Computed values

crystal & space group & system & theory & remark & result \\
\hline
(11-20)-oriented LaY2 surface & P-6m2 & 3.6 Å thick film & PET-OMat-S (machine-learned potential) & - & specific surface energy 0.96 J m-2 \\
ordered Ga0.5Al0.5 & Aem2 & - & DFT (PBE) & - & atomic volume 20.3 Å3/atom \\
Sc3Ta3Ga2N2 & Amm2 & - & PET-OMAD-S (machine-learned potential) & - & formation energy -0.97 eV atom⁻¹ \\
B4AlAs5 & Imm2 & - & DFT (PBE) & - & crystallographic density D_x 4.717 g/cm³; average nearest-neighbor distance 2.130 Å; unit-cell edge length a 3.510 Å; unit cell dimension b 17.78 Å; lattice constant c 5.020 Å; mean nearest-neighbour (NN) distance of arsenic for a coordination number of 3 2.132 Å \\
Al5As3PSb & Cm & - & GFN1-xTB (tight binding) & - & bulk modulus B_0 69 GPa \\
(11-20)-oriented AlAs2B surface & R3m & 7.4 Å thick film & SevenNet-l3i5 (machine-learned potential) & - & specific surface energy 0.42 J m-2 \\
AlN & - & neutral N vacancy in a sheet, 32-atom cell & DFT (r2SCAN) & - & EA 2.43 eV \\
gamma-CMo & - & neutral interstitial hydrogen atom, 36 atoms per supercell, pure elements as reference & PET-OMat-S (machine-learned potential) & - & defect formation energy 0.97 eV \\
Al2C2Ta3Ti & P3m1 & neutral aluminum on the tantalum site (site 1 of 3), 32 atoms per supercell, pure elements as reference & TPSS & doubtful: it includes the strain energy of another functional's geometry & defect formation energy 1.91 eV \\
GeO2 & - & (101)-oriented film, approximately 7 Å thick, with Se on the outermost O sites & hybrid DFT (HSE06) & - & computed E_gap 1.44 eV \\
SnSi2O6 & C2 & - & DFT (PBE) & - & ε_∞ (isotropic average) 2.753; n_avg (long-wavelength limit, mean over directions) 1.659 \\
TiBiFeRuO6 & R3 & - & DFT (r2SCAN) & doubtful: so small a gap may close between the k-points & computed E_gap 0.03 eV \\